Computed values

* PbF2, (001) film, about 8 Å thick: HSE06 hybrid DFT computed band gap 5.69 eV
* w-aluminum nitride(10-10) surface, 16.2-Å-thick slab: r2SCAN meta-GGA computed band gap 3.29 eV; vs lab value: bulk AlN (wurtzite, P63mc): band gap = 6.2 eV (298 K)